Calculations on CdIn4Sb4S [R3m] with PBEsol yield a formation energy of -0.15 eV per atom.